We ran DFT (r2SCAN) on RuRh3Be16Al4 (space group P-43m) and found that its electrical resistivity at 300 K is 15.9 μΩ cm.
When Br6CLa3 (space group P-1, No. 2) is calculated with DFT (r2SCAN), the cell volume per atom is 34.5 Å3/atom.
When ScMgRuH6 (space group F-43m) (spin-orbit: if heavy) is calculated with r²SCAN with the coupling to phonons, the γ (r2SCAN, with SOC correction if any) is 16.31 mJ/(mol K²).
We ran DFT (r2SCAN) on CoHf2MgNi2Sb3 (space group I-4m2, No. 119) and found that its density is 9.23 g/cc, its formation energy with respect to competing phases is 3 meV per atom and its cohesive energy per atom is 4.67 eV per atom.
We ran Boltzmann equation in r²SCAN+U+rVV10 on Cl4CuLi (space group P21/c, No. 14) and found that its κC/(κP + κC) at room temperature (r2SCAN+U phonon BTE) is 11.85 %, its minimum over directions of the lattice thermal conductivity κl at room temperature from Boltzmann transport using r2SCAN with a Hubbard U correction is 0.59 W/m·K, its ratio of maximum to minimum directional lattice thermal conductivity at room temperature from the Boltzmann transport equation with r2SCAN+U is 3.25, its mean fractional linewidth ⟨Γ/ω⟩ at room temperature from the r2SCAN+U phonon Boltzmann equation is 6.19 % and its Tr(κph)/3 at room temperature from the phonon Boltzmann equation at the r2SCAN+U level is 1.43 W/m·K.
When F3OV (space group I41/a, No. 88) (temperature: 300) is calculated with DFT (r2SCAN), the r2SCAN BTE lattice thermal conductivity along c at room temperature is 0.51 W/m·K.
When As6In5Y (space group Cm, No. 8) is calculated with DFT (r2SCAN), the incompressibility is 56 GPa.
When PtGe2O6 (space group P42/mnm) is calculated with DFT (r2SCAN), the cell volume per atom is 9.9 Å3/atom.
We ran r²SCAN+rVV10 on AlIrSe3 (space group Pnma) and found that its incompressibility is 40 GPa.
When BNb6Ta2 (101) (space group Cmcm, No. 63) is calculated with DFT (r2SCAN), the E_vac − EF is 4.56 eV.
When Ge2Tc2Y (space group I4/mmm, No. 139) is calculated with DFT (r2SCAN), the heat of formation is -0.46 eV per atom.
We ran DFT (r2SCAN) on the (12-1) surface of Zn2ZrTiN4 (space group Pc) (remark: may be polar) and found that its surface energy σ is 1.42 J m-2.
We ran r²SCAN+rVV10 on CdHg3S4 (space group I-42m, No. 121) and found that its incompressibility is 62 GPa.
When HNa3Te (space group Pnma, No. 62) is calculated with DFT (r2SCAN), the density is 2.81 g/cc, the formation energy with respect to competing phases is 65 meV per atom and the cohesive energy per atom is 2.30 eV per atom.
We ran DFT (r2SCAN) on MgN2Ta (space group I41/amd, No. 141) and found that its incompressibility is 263 GPa.
We ran Boltzmann equation in PET-MAD, on a structure that the potential relaxed and DFT didn't on Cu2LiS4V (space group P-42m, No. 111) (temperature: 300) and found that its direction-averaged lattice thermal conductivity at room temperature from the phonon BTE with a machine-learning interatomic potential is 7.94 W/m·K, its BTE-calculated κ_latt in the direction of easiest heat flow at room temperature (ML interatomic potential) is 10.19 W/m·K, its lattice thermal conductivity along the least conductive direction at room temperature (BTE, machine-learned potential) is 3.45 W/m·K, its MLIP-based Boltzmann-transport lattice thermal conductivity anisotropy (highest/lowest direction) at room temperature is 2.95, its MLIP-BTE average κ_lat at room temperature with no isotope scattering is 8.01 W/m·K and its mean relative phonon linewidth at room temperature (BTE, machine-learning potential) is 1.98 %.
When Cs4Ga12HgP4Sb6 (space group I-43m, No. 217) (temperature: 300) is calculated with Boltzmann equation in r²SCAN, the average phonon linewidth-to-frequency ratio at room temperature from the Boltzmann transport equation with r2SCAN is 0.98 %.
We ran r²SCANh on Ag2Ga2NiTe5 (space group C2, No. 5) and found that its calculated minimum vertical gap between the valence and conduction bands is 1.05 eV, its density is 5.91 g/cc and its formation energy with respect to competing phases is 36 meV per atom.
When AgZn2InTe4 (space group I-4) is calculated with r²SCAN+rVV10, the incompressibility is 49 GPa.
When HgO3Ti (space group R-3c, No. 167) is calculated with DFT (r2SCAN), the cell volume per atom is 11.4 Å3/atom.
We ran an optimally tuned hybrid with spin-orbit coupling on AlCd2NaTe4 (space group Pmn21, No. 31) and found that its calculated electronic band gap is 2.54 eV.
We ran DFT (r2SCAN) on BHO2 (space group P21/c, No. 14) and found that its heat of formation is -2.01 eV per atom. In the lab, it shows a formation enthalpy of -189.8 kcal/mol (II, monoclinic, single crystal, 298 K, solution calorimetry).
We ran r²SCAN+rVV10 on MgTlAs (space group P4/nmm) and found that its magnetic moment is 0.00 Bohr magnetons per atom.
We ran hybrid DFT (HSE06) on Mg3Nb2O8 (space group C2/m, No. 12) and found that its calculated electronic band gap is 5.93 eV.
We ran DFT (r2SCAN) on Au2Na4O (001) (space group P4/nmm, No. 129) and found that its E_vac − EF is 2.31 eV.
When AlVO4 (space group C2221) is calculated with r²SCAN+U, the heat of formation is -2.75 eV per atom.
We ran DFT (r2SCAN) on Mo2CH (10-11) (space group R-3m, No. 166) and found that its E_vac − EF is 4.14 eV.
When YScSi2O4N2 (space group Pbca) is calculated with hybrid DFT (HSE06), the calculated electronic band gap is 4.60 eV.
When S5Sb2 (space group P21, No. 4) is calculated with hybrid DFT (HSE06), the calculated electronic band gap is 1.63 eV.
When NaNiO4Sb (space group Pmc21, No. 26) is calculated with a learned potential, at 300 K with vibrations, on a structure that the potential relaxed and DFT didn't, the volume at room temperature from a machine-learned potential including vibrational effects is 10.98 Å3/atom.
When ScTi5N6 (space group C2/m) is calculated with DFT (r2SCAN), the Drude plasma frequency calculated with r2SCAN is 5.71 eV, the 300 K resistivity of 8-nm-wide square nanowires calculated with the r²SCAN functional is 36.0 μΩ cm, the phonon-limited resistivity at 77 K from the Ziman formula (r2SCAN) is 1.87 μΩ cm, the Drude relaxation time at room temperature (r2SCAN) is 6.2 fs, the phonon-limited TCR at room temperature is 0.440 % per K and the r2SCAN electrical resistivity anisotropy ratio (max/min) is 1.32.
We ran r²SCAN+U on AlO8RbV3 (space group Cm, No. 8) (remark: the magnetic order is undecided) and found that its magnetic moment is 0.23 Bohr magnetons per atom.